Calculated properties

crystal & symmetry & system & theory & remark & electron affinity [eV] \\
\hline
USeO5 & #11 & atomically thin sheet, 1-layer slab & r2SCAN+D3(BJ) & - & 5.05 \\
(110)-oriented BeSiSb2 surface & #122 & d_slab = 10.2 Å & DFT-HSE06 & - & 4.51 \\
RhBiSe & P213 & (001) surface, 9.4 Å film & DFT-HSE06 & - & 4.53 \\
ZrSn2Se6 & #148 & atomically thin sheet, 2L & rVV10 & doubtful: the cells may differ in a second way, such as a distortion that only some of them made, so their differences needn't come from the stated change & 5.90 \\
ordered MoSSe0.5Te0.5 & #6 & atomically thin sheet, 1-layer slab & rVV10 & doubtful & 3.93 \\
(100)-oriented KNaCdSnS4 surface & #82 & d_slab = 17.4 Å & DFT-PBEsol & - & 4.18 \\
(010)-oriented Sr2OTe surface & #63 & d_slab = 14.6 Å & DFT-PBEsol & - & 1.61 \\
ordered HfS1.5Se0.5 & - & Te_Se center in a sheet, 1/6 substitution & MS0 & - & 5.14 \\
(100)-oriented AgInGeO4 surface & #82 & d_slab = 8.1 Å & SOGGA & - & 5.96 \\
(001)-oriented SrPtH4 surface & #71 & d_slab = 10.5 Å & DFT-r2SCAN & - & 3.93 \\
(10-10)-oriented Cs2SrMnBr6 surface & #164 & d_slab = 13.3 Å & HISS & - & 1.48 \\
cadmium diarsenide (CdAs2) & #33 & (100) face, d_slab = 10.3 Å & DFT-r2SCAN & - & 3.46 \\
(11-20)-oriented La2LuScO6 surface & #156 & d_slab = 3.7 Å & r2SCAN+rVV10 & - & 1.02 \\
ordered Mg0.5Zn0.5Sn2O3 & - & V_Sn^{0} center (site 1 of 4) in a sheet, 36-atom host supercell & DFT-HSE06 & doubtful & 4.02 \\
(11-20)-oriented LaAuAsH surface & #156 & d_slab = 13.0 Å & v2-sregTM & - & 3.98 \\
sodium gallate (NaGaO2) & #122 & (110) face, d_slab = 7.3 Å & DFT (LDA) & - & 3.61 \\